Simulation summary

compound, symmetry, functional, remark, Li2TaNbO6–Na2TaNbO6 mixing energy (R3 endmembers as reference) [meV per atom]
Li1 Na1 Nb1 O6 Ta1, "R3, No. 146", DFT-LDA, doubtful: it includes the strain energy of another functional's geometry, 18.24